* InVF6 [Imma]: PET-OMat, quasi-harmonic to first order (on a structure that the potential relaxed and DFT didn't) αL (directional avg., 300 K, ML potential) 0.2 ppm/°C, average linear CTE (300–1000 K, MLIP) 1.8 ppm/°C, Grüneisen parameter γ at room temperature (MLIP) 0.02, axial thermal expansivity along a at room temperature using a machine-learned force field -1.5 ppm/°C, MLIP-predicted axial thermal expansion coefficient αb at room temperature 0.8 ppm/°C, coefficient of linear thermal expansion parallel to c at room temperature (machine learning force field) 1.4 ppm/°C
* trigonal Na2Mg3C6Cl8 [P-3m1]: a learned potential, quasi-harmonic to first order, on a structure that the potential relaxed and DFT didn't αL (directional avg., 300 K, ML potential) 16.4 ppm/°C, Grüneisen parameter γ at room temperature (MLIP) 0.88, (∂P/∂T)_V at room temperature from a machine-learned interatomic potential 1.44 MPa/K, axial thermal expansivity along a at room temperature using a machine-learned force field 3.8 ppm/°C, MLIP-predicted axial thermal expansion coefficient αb at room temperature 3.8 ppm/°C, coefficient of linear thermal expansion parallel to c at room temperature (machine learning force field) 41.5 ppm/°C